Simulation summary

We ran r2SCAN+SOC on Y4AsTe3 in I4/mmm and found that its N(E) within ~0.2 eV of E_F is 0.413 states/eV per atom.

We ran HSE06 on a neutral Au vacancy in BaAuZn2Ga in I4mm (25-atom cell, from the pure elements) (remark: doubtful: it includes the strain energy of another functional's geometry) and found that its energy of formation is 1.57 eV.